We ran HSEsol on La₂Mn₃CoGe₄ (C222) and found that its magnetization M is 1.4 μB per atom. When Y2AlInBr8 (P-1) is calculated with DFT (LDA), the cell volume per atom is 31 A^3/atom. When diruthenium trisilicide (I4/mmm) is calculated with DFT-HSE06, the softest optical mode frequency at q = 0 (negative if unstable) is 129.3 1/cm. When ZrAg₂Ga (I4/mmm) is calculated with DFT-PBEsol, the compression modulus is 119 GPa. We ran DFT-PBEsol on Fr₂BaCl₄ (I4/mmm) and found that its cell volume per atom is 43 A^3/atom. We ran DFT-PBEsol on Ag2AuSn2 (P3m1) and found that its cell volume per atom is 21 A^3/atom. When Al₂BN₂P (Imm2) is calculated with DFT-PBEsol (remark: doubtful), the ⟨ε∞⟩ is 6.866 and the mean long-wavelength refractive index is 2.620. We ran DFT-PBEsol on lutetium orthoniobate (Cmc2₁) and found that its harmonic mean of the directional hole effective masses is 1.877 m₀, its Hill-averaged shear modulus GH is 60.63 GPa, its E_Hill is 151.8 GPa, its Poisson's ratio (Voigt–Reuss–Hill average) is 0.252 and its longitudinal wave velocity of the polycrystalline aggregate is 5.074 km/s. When Ag2Sb2Se3S3 (Cm) is calculated with MACE-MPA-0 (machine-learned potential), the formation enthalpy is 0.0 eV per atom. When ReSi (P213) is calculated with DFT-PBEsol, the softest optical mode frequency at q = 0 (negative if unstable) is 129.7 1/cm. When Y₂C₃N₆ (C2/m) is calculated with PET-OMAD-S (machine-learned potential), the compression modulus is 105 GPa. When Sc₃Pd₂Au (P4/mmm) (using the Sc₃Pd₂Cu cell parameters) is calculated with DFT-r2SCAN, the average nearest-neighbor distance ⟨dNN⟩ is 2.828 Å and the average Au-site bond length (8 nearest neighbors) is 2.875 Å. When Li₃BiSe₃S (Cm) is calculated with BEEF-vdW, the formation enthalpy is -0.8 eV per atom. When HfNb3CN3 (Pm-3m) is calculated with PET-OMAD-S (machine-learned potential), the longitudinal wave velocity of the polycrystalline aggregate is 7.063 km/s, the vt (polycrystal) is 4.008 km/s and the Debye temperature from elastic constants is 599.8 K. When WIr₂Si₂ (P3̄m1) is calculated with DFT-r2SCAN, the calculated band-gap energy is 0.0 eV. When RbBaSrO6I (R3) is calculated with DFT-PBEsol, the compression modulus is 47 GPa. When CsKNa₂Se₂ (P4mm) is calculated with DFT-r2SCAN, the harmonic mean of the directional hole effective masses is 1.245 m₀. Experimentally, unstrained RbFeSe2 (C2/c) has an ordered moment of 2.66 μB (for Fe, moment perpendicular to chain). When RbFeSe₂ (C2/c) ((010) plane strained biaxially by +1.6%) is calculated with DFT-HSE06, the highest Gamma-point phonon wavenumber of the calculated cell is 297.4 1/cm, the maximum local spin moment is 3.754 μB, the strain energy is 1.903 meV atom⁻¹ and the ⟨σ∥⟩ (tension positive) is 0.588 GPa. We ran PBEsol+DMFT on GeTiO₄ (Cc) ((100) plane strained biaxially by -1%) and found that its calculated band-gap energy is 5.9 eV. We ran rVV10 on WTiMoS₆ (P3m1) (remark: without LO-TO splitting) and found that its highest phonon wavenumber at q = 0 (without LO–TO splitting) is 431 1/cm. When VNO2F6 (Cmmm) is calculated with DFT (LDA) (remark: doubtful), the electron effective mass is 5.15 m₀. When InLaPt2Al2 (P-3m1) is calculated with DFT (LDA), the cell volume per atom is 19 A^3/atom. We ran DFT-PBEsol on Ga₂SbS₄ (I4/m) ((001) plane strained biaxially by +2.4%) and found that its cell volume per atom is 23 A^3/atom. We ran DFT-PBEsol on La₄Al₄SeS (C2/m) and found that its cell volume per atom is 25 A^3/atom.